First-principles data

Pb4At7I (No. 8) by r2SCAN (remark: doubtful: it includes the strain energy of another functional's geometry) → energy relative to the composition-weighted average of PbAt2 and PbI2 in their P63mc forms 0.005 meV per atom